DFT results

According to GGA-PBEsol, the (11$\bar{2}$0) 2H-CuScO$_{2}$ surface (4.8 Å thick layer) has a surface energy of 1.20 J/m². According to GGA-PBEsol, the (10$\bar{1}$0) AuCuSn$_{2}$ surface (No. 164) (11.0 Å thick layer) has a work function of 4.41 eV. At the vdW-DF-C09 level, Mo substituting for Ti in Ti2CGe MAX phase (P63/mmc) (1 in 16) (remark: doubtful: it includes the strain energy of another functional's geometry) shows a substitution energy of 1.25 eV. According to GGA-PBEsol, the (110) surface of Fe2PtNi (Pmmm) (8.5 Å film) has a density of states within about 0.2 eV of the Fermi level of 0.901 states/eV per atom, a spin polarisation near the Fermi level of -58.06 % and a largest spin moment on one atom of 2.870 μB.